At the DFT-r2SCAN level, β-Al2TiO5 in Cmcm shows a thermal pressure at 300 K (a) of 2.1 MPa/K, a thermal pressure at 300 K (b) of 3.6 MPa/K and a thermal pressure at 300 K (c) of 5.2 MPa/K.

At the r²SCAN+rVV10 level, chalcopyrite AgAlTe2 shows a thermal pressure at 300 K (a) of 1.1 MPa/K, a thermal pressure at 300 K (b) of 1.1 MPa/K and a thermal pressure at 300 K (c) of 0.82 MPa/K.